Computed values

* ZnSn$_2$As$_3$ (Imm2): r2SCAN+rVV10 ΔH$_f$ -0.1 eV per atom
* RhNbO$_4$ (I-4m2): vdW-DF-cx ΔH$_f$ -1.8 eV per atom
* Li2MgSi (R-3m): r2SCAN ΔH$_f$ -0.3 eV per atom
* Co2UO6 (P42/mnm), no spin: r2SCAN ΔH$_f$ -2.1 eV per atom